Compound  Space group  Case  Functional  Result
Ge4Ni2Pt  No. 166  -2.4% (0001) biaxial strain  optPBE-vdW  DOS near EF (about ±0.2 eV) 0.395 states/eV per atom; E_strain 13.80 meV per atom; mean in-plane stress σ∥ (positive = tensile) -5.745 GPa
CaCoP2Rh  No. 119  +0.75% (100) biaxial strain  PBEsol  DOS near EF (about ±0.2 eV) 0.632 states/eV per atom; spin polarization near EF 14.65 %; largest local spin magnetic moment μ_spin 0.464 μ_B; E_strain 1.222 meV per atom; mean in-plane stress σ∥ (positive = tensile) 1.904 GPa
Ru3Si2Zn  No. 123  under 12 GPa pressure  r²SCAN  DOS near EF (about ±0.2 eV) 0.567 states/eV per atom
PSb2Sc4Se  No. 123  -  PBEsol  DOS near EF (about ±0.2 eV) 0.276 states/eV per atom
Co3Al4  I4/mmm  -  r²SCAN+rVV10  DOS near EF (about ±0.2 eV) 0.271 states/eV per atom; spin polarization near EF -6.30 %; largest local spin magnetic moment μ_spin 1.542 μ_B
CuMn2Pd5  No. 139  -  r²SCAN  DOS near EF (about ±0.2 eV) 0.573 states/eV per atom; spin polarization near EF -24.71 %; largest local spin magnetic moment μ_spin 4.138 μ_B
GaPd2Y4Zn  No. 166  -  r²SCAN  DOS near EF (about ±0.2 eV) 0.598 states/eV per atom; G_Hill 30.47 GPa; polycrystalline Young's modulus (Hill) 81.27 GPa; elastic constant C11 125.5 GPa; elastic constant C12 61.54 GPa; elastic constant C13 58.40 GPa
Si4W3  No. 139  -  r²SCAN  DOS near EF (about ±0.2 eV) 0.169 states/eV per atom